First-principles data

- PbClBr (Pnma), (110) surface, 3.9 Å film: DFT-PBEsol ionization potential (IP) 6.79 eV
- scandium aluminate (P2_1/m), (010) face, 11.3 Å film: r2SCAN+rVV10 ionization potential (IP) 5.64 eV
- ZrSn2S6 (P-31m), sheet, 3 layers: DFT (LDA) ionization potential (IP) 6.90 eV
- Y2CF2, (11-20)-oriented film, about 7 Å thick (on the ordered crystal's own axes), with Bi for the outermost Y: DFT-PBEsol ionization potential (IP) 3.71 eV